rhombohedral Al5P2As3 (R3m) by HSEsol => computed lowest direct band-gap energy E_dir 2.780 eV